Simulation summary

transition-state theory on optB88-vdW//r2SCAN+rVV10 gives tetrakis(dimethylamido)molybdenum adsorbed on a full inhibitor layer of acetic acid (bound by AcOH + OH* → C2H3O2* + H2O; 3.4 per nm²) on amorphous SiO2 surface with an OH density of 4.1 nm⁻² (1.45 nm² cell, gas at 10 Pa) (remark: not checked against measurements; one patch of a glass that a learned potential made; the slab has a lower form; with estimated vibrations) a log10 of the equilibrium fractional coverage of the molecular (non-dissociated) precursor state at 250 °C, ignoring its reactions of -9.1. transition-state theory on r2SCAN+rVV10 predicts that bis(ethylcyclopentadienyl)ruthenium adsorbed on a full inhibitor layer of aniline (bound by aniline → C6H6N* + ½ H2; 2.0 per nm²), less one molecule per cell, on bare W(110) (1.48 nm² cell, gas at 10 Pa) (remark: not checked against measurements; with estimated vibrations) has a log10 of the equilibrium fractional coverage of the molecular (non-dissociated) precursor state at 250 °C, ignoring its reactions of 0.0. transition-state theory on optB88-vdW//r2SCAN+rVV10 predicts that MoO2Br2 adsorbed on a full inhibitor layer of acetic acid (bound by AcOH + NH2* → C2H3O2* + NH3; 4.3 per nm²) on a-Si3N4 slab terminated by NH2 (4.3 nm⁻²) and NH (4.3 nm⁻²) (1.16 nm² cell, gas at 10 Pa) (remark: not checked against measurements; one patch of a glass that a learned potential made; the slab has a lower form; with estimated vibrations) has a log10 of the equilibrium fractional coverage of the molecular (non-dissociated) precursor state at 400 °C, ignoring its reactions of -6.0. transition-state theory on rev-vdW-DF2//r2SCAN+rVV10 predicts that pentakis(dimethylamido)tantalum adsorbed on a full inhibitor layer of acetylacetone (enol) (bound by Hacac → C5H7O2* + ½ H2; 2.5 per nm²) on clean Ru(0001) (1.57 nm² cell, gas at 10 Pa) (remark: not checked against measurements; with estimated vibrations) has a log10 of the equilibrium fractional coverage of the molecular (non-dissociated) precursor state at 250 °C, ignoring its reactions of -7.9. transition-state theory on optB88-vdW//r2SCAN+rVV10 gives H2 adsorbed on a full inhibitor layer of (diethylamino)trimethylsilane (bound by SiMe3(NEt2) + H* → SiC3H9* + C4H11N; 2.7 per nm²) on amorphous Al2O3 surface with an OH density of 7.2 nm⁻² (1.11 nm² cell, gas at 10 Pa) (remark: r2SCAN+rVV10 missed its lab check on layers' densities and losses; one patch of a glass that a learned potential made; the slab has a lower form) a log10 of the equilibrium fractional coverage of the molecular (non-dissociated) precursor state at 250 °C, ignoring its reactions of -7.7. transition-state theory on HSE06-D3(BJ)//r2SCAN+rVV10 predicts that WF6 adsorbed on amorphous HfO2 with 6.7 OH per nm² (1.19 nm² cell, gas at 10 Pa) (remark: not checked against measurements; includes a rearrangement of the surface; one patch of a glass that a learned potential made) has a log10 of the equilibrium fractional coverage of the molecular (non-dissociated) precursor state at 250 °C, ignoring its reactions of 0.0.